Crystal & Space group & Method & Result & observed \\
\hline
BaNi$_2$In$_2$ & No. 129 & DFT-r2SCAN & avg. Bader vol. (Ba) 25.9 Å³; avg. Bader vol. (Ni) 19.3 Å³; avg. Bader vol. (In) 23.8 Å³ & - \\
titanium diselenide & No. 166 & r2SCAN+rVV10 & shear modulus G 17.4 GPa; E-modulus 44.6 GPa; negative ratio of transverse to axial strain 0.29; crystallographic density D$_x$ 5.01 g/cm³; bulk modulus of elasticity 29.7 GPa; universal elastic anisotropy index 8.5 & TiSe2 (hexagonal, P-3m1): density = 5.26 g/cm³ \\
Li3CeY2Se6 & C2/m & DFT-HSE06 & calculated energy band gap 2.41 eV & - \\
SrMg3Ir & Pm-3m & DFT-r2SCAN & n(Ir 5d) per atom summed over filled states 8.9; centre of gravity of the occupied Ir 5d states with respect to the Fermi energy -2.32 eV & - \\